Formula, Space group, Case, Theory, Remark, Result
rhombohedral Mg₂HfZrO₆, R3, -, GGA-PBE, doubtful, orientationally averaged effective hole mass (harmonic average) 2.671 mₑ
GeSiO4, Pmn21, "(100) surface, 8.3 Å film", GGA-PBEsol, -, VBM depth below vacuum 6.89 eV
trigonal NiPtSi, P31m, "In incorporated on the Si sublattice (next to 6 Ni and 3 Pt), substitution level 1/9", GGA-PBEsol, -, ΔE_sub 1.38 eV
tetragonal TaNbC₂, P4/mmm, "(110)-oriented surface, 6.6 Å thick layer", DFT-LDA, -, specific surface energy 1.92 J m⁻²
tetragonal HfZrCN, P4/mmm, -, PET-OMAD-S (machine-learned potential), -, volume per atom 12.0 Å³/atom
LiCrSSe, R3m, "neutral S-on-Se antisite, 28-atom cell", GGA-PBE, -, average nearest-neighbor outward relaxation at the defect site -0.068 angstrom; largest displacement magnitude among host-lattice atoms 0.091 angstrom
orthorhombic ScHO₂, Cmc2₁, "nanosheet, thickness of 3 layers", rev-vdW-DF2, doubtful, electron affinity χ 1.54 eV
trigonal Si₂CGe, P3m1, "neutral vacancy on the C sublattice (site 1 of 2), supercell size: 32 atoms, reference: pure elements", PET-OMat-S (machine-learned potential), -, E_form 1.66 eV